Simulation summary

Crystal & Space group & Case & Theory & Remark & Result \\
\hline
baddeleyite (zirconium(IV) oxide) & - & lanthanum replacing zirconium (LaZr) & DD-RSH-CAM & less sure for a partly filled d or f shell; this method missed its lab check & charge-state transition level (+/-) referenced to the VBM 1.62 eV; charge-state transition level (+/-) under the CBM 4.67 eV \\
Ge substituting for P in free-standing puckered monolayer black phosphorus & - & - & r2SCAN+rVV10 & depends on the cell's size; such values missed their lab check & charge-state transition level (+/0) referenced to the VBM -0.26 eV; donor ionization energy (+/0) 1.29 eV; vacuum-referenced (+1/0) charge transition level -5.45 eV \\
Sn on S's site in free-standing monolayer 1T-HfS2 & - & - & r2SCAN+rVV10 & depends on the cell's size; a carrier spreads over the cell; the carrier is lower when delocalised; such values missed their lab check & acceptor ionization energy (0/-) 1.96 eV; charge-state transition level (0/-) under the CBM -0.33 eV; vacuum-referenced (0/-1) charge transition level -4.75 eV \\
anatase (titanium(IV) oxide) & - & magnesium replacing titanium (MgTi) & G0W0 from r2SCAN + r2SCAN relaxation energies & the host's gap is unsure; the carriers probably lie mostly on the host's atoms; not converged with the cell's size; not checked against measurements & charge-state transition level (2+/+) referenced to the VBM 0.98 eV \\
monoclinic hafnium(IV) oxide & - & arsenic interstitial (As_i) & r2SCAN with HSE06 band edges & a lower state may be missing; the host's gap may be too narrow & charge-state transition level (+/-) referenced to the VBM 4.11 eV; charge-state transition level (+/-) under the CBM 1.58 eV; charge-state transition level (-/3-) referenced to the VBM 4.31 eV; charge-state transition level (-/3-) under the CBM 1.37 eV \\
Ge substituting for Se in free-standing monolayer 2H-MoSe2 & - & - & r2SCAN+rVV10 with spin–orbit coupling & such values missed their lab check & charge-state transition level (+/0) referenced to the VBM -0.41 eV; donor ionization energy (+/0) 1.87 eV; vacuum-referenced (+1/0) charge transition level -5.89 eV; acceptor ionization energy (0/-) 0.73 eV; charge-state transition level (0/-) under the CBM 0.73 eV; vacuum-referenced (0/-1) charge transition level -4.75 eV \\
GeSi3 & P-4m2 & arsenic replacing silicon (AsSi), ordered alloy, 2g site coordinated by 2 Si and 2 Ge, mean distance 2.38 Å & DD-RSH-CAM & a less sure level; may be too deep; this method missed its lab check & charge-state transition level (+/0) referenced to the VBM 0.74 eV; donor ionization energy (+/0) 0.16 eV \\
disilicon dinitride oxide & Cmc21 & chromium replacing silicon (CrSi) & DD-RSH-CAM & less sure for a partly filled d or f shell; the host's gap may be too wide; this method missed its lab check & charge-state transition level (+/0) referenced to the VBM 1.05 eV; donor ionization energy (+/0) 7.06 eV; acceptor ionization energy (0/-) 3.51 eV; charge-state transition level (0/-) under the CBM 4.60 eV; charge-state transition level (-/2-) referenced to the VBM 5.95 eV; charge-state transition level (-/2-) under the CBM 2.16 eV \\
indium mononitride & - & phosphorus interstitial (P_i) & r2SCAN with HSE06 band edges + a hydrogenic model with r2SCAN's band mass & an unsure finite-size correction; a lower state may be missing; this method missed its lab check & charge-state transition level (4+/3+) referenced to the VBM 0.59 eV; charge-state transition level (4+/3+) under the CBM 0.09 eV; charge-state transition level (3+/2+) referenced to the VBM 0.63 eV; charge-state transition level (3+/2+) under the CBM 0.05 eV; charge-state transition level (2+/+) referenced to the VBM 0.66 eV; charge-state transition level (2+/+) under the CBM 0.02 eV \\
quartz (silicon(IV) oxide) & P3221 & phosphorus replacing oxygen (PO) & r2SCAN with HSE06 band edges & an unsure finite-size correction; the host's gap may be too narrow; this method missed its lab check & charge-state transition level (3+/2+) referenced to the VBM 0.96 eV; charge-state transition level (3+/2+) under the CBM 6.83 eV \\
rhombohedral yttrium oxide fluoride & R-3m & tungsten interstitial (W_i) & r2SCAN with HSE06 band edges & a lower state may be missing; spin-orbit coupling matters here, and is left out; less sure for a partly filled d or f shell; the host's gap may be too narrow & charge-state transition level (2+/+) referenced to the VBM 4.39 eV; charge-state transition level (2+/+) under the CBM 2.25 eV; charge-state transition level (+/0) referenced to the VBM 5.46 eV; donor ionization energy (+/0) 1.18 eV \\
zinc-blende AlP & F-43m & interstitial Mo & DFT-HSE06 & a lower state may be missing; less sure for a partly filled d or f shell; this method missed its lab check & charge-state transition level (2+/+) referenced to the VBM 0.59 eV; charge-state transition level (2+/+) under the CBM 1.69 eV; charge-state transition level (+/0) referenced to the VBM 1.23 eV; donor ionization energy (+/0) 1.05 eV \\
CaF2 & Fm-3m & Ge on Ca's site & G0W0 from r2SCAN + r2SCAN relaxation energies & the host's gap may be too narrow; not converged with the cell's size; not checked against measurements & charge-state transition level (2+/0) referenced to the VBM 5.22 eV \\
zircon (ZrSiO4) & - & argon interstitial (Ar_i) & r2SCAN with HSE06 band edges & the carriers may be the host's own; a lower state may be missing; the guest may have taken a host atom's site; the host's gap may be too narrow; the carriers probably lie mostly on the host's atoms & charge-state transition level (2+/0) referenced to the VBM 1.62 eV; charge-state transition level (2+/0) under the CBM 4.83 eV \\
N occupying the oxygen site in amorphous 1:1:2 In-Ga-Zn oxide & - & site: O, original bonds: O–Zn 1.92 Å, O–Zn 1.95 Å, O–In 2.11 Å & DFT-r2SCAN & a learned potential made the glass; not checked against measurements, and a related check on crystals missed; one site in one model; includes a lasting rearrangement of the glass & charge-state transition level (+/-) referenced to the VBM 0.98 eV \\
sapphire (aluminum(III) oxide) & - & strontium replacing aluminum (SrAl) & DD-RSH-CAM & a lower state may be missing; a charge may not be stable; the host's gap may be too wide; this method missed its lab check & charge-state transition level (+/0) referenced to the VBM 2.31 eV; donor ionization energy (+/0) 7.67 eV; acceptor ionization energy (0/-) 2.49 eV; charge-state transition level (0/-) under the CBM 7.49 eV \\